Crystal; Symmetry; Method; Bulk modulus B [GPa]
PbP2Te4; R-3m; rVV10; 42
TiPt2Se3Te3; P3m1; rVV10; 47